Calculated properties

crystal, system, theory, remark, result
isolated neutral P–Cl diatomic system, "lowest state identified, atoms colliding head-on, vs. initial relative kinetic energy", scalar-relativistic Hartree-Fock, not checked against measurements, minimum internuclear distance at a collision energy of 1000 eV 0.4293 angstrom; minimum internuclear distance at a collision energy of 3000 eV 0.2636 angstrom
isolated neutral Mn–Rh diatomic system, "lowest state identified, atoms colliding head-on, vs. initial relative kinetic energy", scalar-relativistic ωB97M-V, not checked against measurements, minimum internuclear distance at a collision energy of 1 eV 1.755 angstrom; minimum internuclear distance at a collision energy of 3 eV 1.643 angstrom; minimum internuclear distance at a collision energy of 10 eV 1.458 angstrom; minimum internuclear distance at a collision energy of 30 eV 1.246 angstrom; minimum internuclear distance at a collision energy of 100 eV 1.014 angstrom; minimum internuclear distance at a collision energy of 300 eV 0.803 angstrom
an isolated pair of neutral As and Rb atoms, "lowest electronic state found, head-on collision, by centre-of-mass energy", scalar-relativistic MP2, not checked against measurements, minimum internuclear distance at a collision energy of 1000 eV 0.616 angstrom; minimum internuclear distance at a collision energy of 3000 eV 0.4307 angstrom
isolated neutral Ti–Kr diatomic system, "lowest state identified, atoms colliding head-on, vs. initial relative kinetic energy", scalar-relativistic ωB97M-V, not checked against measurements, minimum internuclear distance at a collision energy of 1000 eV 0.554 angstrom; minimum internuclear distance at a collision energy of 3000 eV 0.384 angstrom
an isolated pair of neutral P and Cs atoms, "lowest electronic state found, head-on collision, by centre-of-mass energy", scalar-relativistic LDA, not checked against measurements, minimum internuclear distance at a collision energy of 1000 eV 0.575 angstrom; minimum internuclear distance at a collision energy of 3000 eV 0.3857 angstrom
isolated neutral H–Pd diatomic system, "lowest state identified, atoms colliding head-on, vs. initial relative kinetic energy", scalar-relativistic MP2, not checked against measurements, minimum internuclear distance at a collision energy of 1 eV 1.085 angstrom; minimum internuclear distance at a collision energy of 3 eV 1.013 angstrom; minimum internuclear distance at a collision energy of 10 eV 0.872 angstrom; minimum internuclear distance at a collision energy of 30 eV 0.702 angstrom; minimum internuclear distance at a collision energy of 100 eV 0.508 angstrom; minimum internuclear distance at a collision energy of 300 eV 0.3448 angstrom
isolated neutral Co–Mo diatomic system, "lowest state identified, atoms colliding head-on, vs. initial relative kinetic energy", scalar-relativistic MP2, "not checked against measurements; far from CCSD(T), as second order isn't enough", minimum internuclear distance at a collision energy of 1 eV 1.505 angstrom; minimum internuclear distance at a collision energy of 3 eV 1.460 angstrom; minimum internuclear distance at a collision energy of 10 eV 1.345 angstrom; minimum internuclear distance at a collision energy of 30 eV 1.202 angstrom
an isolated pair of neutral B and Zr atoms, "lowest electronic state found, head-on collision, by centre-of-mass energy", scalar-relativistic r2SCAN, not checked against measurements; r2SCAN's free Zr atom has a configuration that isn't the lowest in CCSD(T), minimum internuclear distance at a collision energy of 1 eV 1.473 angstrom; minimum internuclear distance at a collision energy of 3 eV 1.391 angstrom; minimum internuclear distance at a collision energy of 10 eV 1.229 angstrom; minimum internuclear distance at a collision energy of 30 eV 1.032 angstrom; minimum internuclear distance at a collision energy of 100 eV 0.797 angstrom
isolated neutral Zr–Tl diatomic system, "lowest state identified, atoms colliding head-on, vs. initial relative kinetic energy", scalar-relativistic LDA, "not checked against measurements; lacks spin-orbit coupling, which matters here", minimum internuclear distance at a collision energy of 1 eV 2.122 angstrom; minimum internuclear distance at a collision energy of 3 eV 2.000 angstrom; minimum internuclear distance at a collision energy of 10 eV 1.791 angstrom; minimum internuclear distance at a collision energy of 30 eV 1.539 angstrom; minimum internuclear distance at a collision energy of 100 eV 1.237 angstrom
isolated neutral V–Mn diatomic system, "lowest state identified, atoms colliding head-on, vs. initial relative kinetic energy", scalar-relativistic CCSD(T), "not checked against measurements; less sure, as one determinant describes the pair poorly", minimum internuclear distance at a collision energy of 1 eV 1.449 angstrom; minimum internuclear distance at a collision energy of 3 eV 1.364 angstrom; minimum internuclear distance at a collision energy of 10 eV 1.227 angstrom
isolated neutral Zn–Ga diatomic system, "lowest state identified, atoms colliding head-on, vs. initial relative kinetic energy", scalar-relativistic r2SCAN, not checked against measurements, minimum internuclear distance at a collision energy of 1 eV 1.945 angstrom; minimum internuclear distance at a collision energy of 3 eV 1.764 angstrom; minimum internuclear distance at a collision energy of 10 eV 1.510 angstrom; minimum internuclear distance at a collision energy of 30 eV 1.256 angstrom; minimum internuclear distance at a collision energy of 100 eV 1.002 angstrom; minimum internuclear distance at a collision energy of 300 eV 0.787 angstrom
isolated neutral S–Se diatomic system, "lowest state identified, atoms colliding head-on, vs. initial relative kinetic energy", scalar-relativistic r2SCAN, not checked against measurements, minimum internuclear distance at a collision energy of 1 eV 1.598 angstrom; minimum internuclear distance at a collision energy of 3 eV 1.546 angstrom; minimum internuclear distance at a collision energy of 10 eV 1.427 angstrom; minimum internuclear distance at a collision energy of 30 eV 1.249 angstrom; minimum internuclear distance at a collision energy of 100 eV 0.989 angstrom; minimum internuclear distance at a collision energy of 300 eV 0.733 angstrom
isolated neutral H–Mo diatomic system, "lowest state identified, atoms colliding head-on, vs. initial relative kinetic energy", scalar-relativistic CCSD(T), not checked against measurements, minimum internuclear distance at a collision energy of 1 eV 1.197 angstrom; minimum internuclear distance at a collision energy of 3 eV 1.111 angstrom; minimum internuclear distance at a collision energy of 10 eV 0.941 angstrom; minimum internuclear distance at a collision energy of 30 eV 0.738 angstrom; minimum internuclear distance at a collision energy of 100 eV 0.519 angstrom; minimum internuclear distance at a collision energy of 300 eV 0.3382 angstrom
isolated neutral B–Cs diatomic system, "lowest state identified, atoms colliding head-on, vs. initial relative kinetic energy", scalar-relativistic CCSD(T), not checked against measurements, minimum internuclear distance at a collision energy of 3000 eV 0.2602 angstrom
isolated neutral Si–Cu diatomic system, "lowest state identified, atoms colliding head-on, vs. initial relative kinetic energy", scalar-relativistic Hartree-Fock, not checked against measurements, minimum internuclear distance at a collision energy of 1 eV 1.808 angstrom; minimum internuclear distance at a collision energy of 3 eV 1.641 angstrom; minimum internuclear distance at a collision energy of 10 eV 1.387 angstrom; minimum internuclear distance at a collision energy of 30 eV 1.132 angstrom; minimum internuclear distance at a collision energy of 100 eV 0.882 angstrom; minimum internuclear distance at a collision energy of 300 eV 0.681 angstrom
isolated neutral K–Ta diatomic system, "lowest state identified, atoms colliding head-on, vs. initial relative kinetic energy", scalar-relativistic PBE0, not checked against measurements, minimum internuclear distance at a collision energy of 300 eV 0.839 angstrom; minimum internuclear distance at a collision energy of 1000 eV 0.602 angstrom; minimum internuclear distance at a collision energy of 3000 eV 0.4278 angstrom
isolated neutral Co–Br diatomic system, "lowest state identified, atoms colliding head-on, vs. initial relative kinetic energy", scalar-relativistic ωB97M-V, not checked against measurements, minimum internuclear distance at a collision energy of 1000 eV 0.570 angstrom; minimum internuclear distance at a collision energy of 3000 eV 0.3961 angstrom
an isolated pair of neutral P and Mo atoms, "lowest electronic state found, head-on collision, by centre-of-mass energy", scalar-relativistic CCSD(T), "not checked against measurements; less sure, as one determinant describes the pair poorly", minimum internuclear distance at a collision energy of 100 eV 1.019 angstrom
isolated neutral O–Na diatomic system, "lowest state identified, atoms colliding head-on, vs. initial relative kinetic energy", scalar-relativistic LDA, not checked against measurements, minimum internuclear distance at a collision energy of 1000 eV 0.2918 angstrom; minimum internuclear distance at a collision energy of 3000 eV 0.1638 angstrom
isolated neutral Al–W diatomic system, "lowest state identified, atoms colliding head-on, vs. initial relative kinetic energy", scalar-relativistic PBE0, "not checked against measurements; lacks spin-orbit coupling, which matters here", minimum internuclear distance at a collision energy of 1 eV 1.932 angstrom; minimum internuclear distance at a collision energy of 3 eV 1.808 angstrom; minimum internuclear distance at a collision energy of 10 eV 1.570 angstrom; minimum internuclear distance at a collision energy of 30 eV 1.308 angstrom; minimum internuclear distance at a collision energy of 100 eV 1.032 angstrom
isolated neutral Na–Cs diatomic system, "lowest state identified, atoms colliding head-on, vs. initial relative kinetic energy", scalar-relativistic LDA, not checked against measurements; the basis may hold a barely bound electron too tightly, minimum internuclear distance at a collision energy of 3000 eV 0.3503 angstrom
an isolated pair of neutral Ti and As atoms, "lowest electronic state found, head-on collision, by centre-of-mass energy", scalar-relativistic CCSD(T), "not checked against measurements; less sure, as one determinant describes the pair poorly", minimum internuclear distance at a collision energy of 1 eV 1.786 angstrom; minimum internuclear distance at a collision energy of 3 eV 1.697 angstrom; minimum internuclear distance at a collision energy of 10 eV 1.523 angstrom; minimum internuclear distance at a collision energy of 30 eV 1.291 angstrom
isolated neutral F–Sr diatomic system, "lowest state identified, atoms colliding head-on, vs. initial relative kinetic energy", scalar-relativistic CCSD(T), not checked against measurements, minimum internuclear distance at a collision energy of 1 eV 1.494 angstrom; minimum internuclear distance at a collision energy of 3 eV 1.438 angstrom; minimum internuclear distance at a collision energy of 10 eV 1.303 angstrom; minimum internuclear distance at a collision energy of 30 eV 1.103 angstrom; minimum internuclear distance at a collision energy of 100 eV 0.866 angstrom; minimum internuclear distance at a collision energy of 300 eV 0.662 angstrom
an isolated pair of neutral He and Ta atoms, "lowest electronic state found, head-on collision, by centre-of-mass energy", scalar-relativistic MP2, "not checked against measurements; lacks spin-orbit coupling, which matters here", minimum internuclear distance at a collision energy of 1 eV 1.728 angstrom; minimum internuclear distance at a collision energy of 3 eV 1.427 angstrom; minimum internuclear distance at a collision energy of 10 eV 1.161 angstrom; minimum internuclear distance at a collision energy of 30 eV 0.919 angstrom; minimum internuclear distance at a collision energy of 100 eV 0.662 angstrom